Calculated properties

FeSi-type RuSi (P213) / PET-MAD-S 1.6+D3(BJ) (machine-learned potential) / mean atomic volume 13 A^3/atom